Simulation summary

K2NiF4-type strontium orthostannate (space group I4/mmm, #139) was studied in CHGNet 0.3.0 (machine-learned potential), where its volume equals 15 Å³/atom.

NaCl-type thulium phosphide was studied in PBEsol (remark: not the ground state), where its volume equals 21 Å³/atom.

Within GW (G0W0 from PBE), Ga1 In1 S1 Te1 (space group Pmn2_1, #31) (+3% uniaxial deformation along [100], cell otherwise fixed) (remark: doubtful) is found to have a calculated band-gap energy of 1.4 eV.

Within SevenNet-l3i5 (machine-learned potential), stannite copper cadmium tin sulfide ((001) plane strained biaxially by -2.4%) is found to have an energy relative to the unstrained structure of 5.054 meV/atom and an avg. in-plane stress (+ = tension) of -1.571 GPa.